Compound	Space group	System	Method	c-axis resistivity–mean free path product [10⁻¹⁶ Ω m²]
ordered Sr₂Sb₀.₅As₀.₅	P4/mmm, tetragonal	-	r2SCAN meta-GGA	28.71
BaLaCd₂Zn₂	P3̄m1, trigonal	in the BaLaAu₂Zn₂ lattice	DFT (PBEsol)	19.68
La₂Ni₃Si	P6̄m2, hexagonal	-	r2SCAN meta-GGA	36.02
Ca₂Pd	I4/mcm, tetragonal	-	r2SCAN meta-GGA	16.24
SrTaIr₂Al	I4̄m2, tetragonal	in the SrHfIr₂Al lattice	DFT (PBEsol)	19.34